Simulation summary

crystal; space group; case; method; result
Mg2Cu3Be intermetallic; P4332; (210)-oriented surface; r2SCAN; surface energy 1.58 J/m²
lithium magnesium vanadium oxide (LiMg3V3O7); R3; -; r2SCAN; "density 4.42 g/cm³; energy above competing phases 9 meV/atom; cohesive energy 5.55 eV/atom"
Zr6C5O; C2/m; -; r2SCAN; "shear modulus 173 GPa; Young's modulus 414 GPa"
InVO4; Cmcm; -; an optimally tuned hybrid with spin-orbit coupling; theoretical band gap 5.33 eV
mercury(II) metavanadate; P-1; -; HSE06, on the structure from r²SCAN+rVV10, of the electrons alone, at long wavelengths; "refractive index in HSE06 2.125; birefringence in HSE06 0.352"
Ti2IrO6; P42/mnm; -; HSE06; theoretical band gap 0.87 eV
CsGaTe2; C2/c; (010) surface; r2SCAN; surface energy 0.09 J/m²
scandium tantalum carbide (Sc4TaC4); C2/m; (10-1)-oriented surface; r2SCAN; work function 3.59 eV